DFT results

Compound; Symmetry; Theory; E_g^dir − E_g (DD-r2SCANH) [eV]
Al6O16Sr4W; I-43m, #217; DD-r2SCANH with spin-orbit coupling; 0.00